Simulation summary

We ran HSE on $\mathrm{B_{As}}$ in ordered AlSb$_{0.125}$As$_{0.875}$ (space group F$\bar{4}$3m) (ordered compound, not a random alloy, Wyckoff site 4b, 4 × Al at d$_{avg}$ = 2.48 Å) and found that its nearest-neighbour B–Al distance, charge state -1 is 2.10 Å, its off-center displacement of B (charge state -1) is 0.02 Å, its nearest-neighbour B–Al distance, charge state -2 is 2.10 Å and its off-center displacement of B (charge state -2) is 0.02 Å.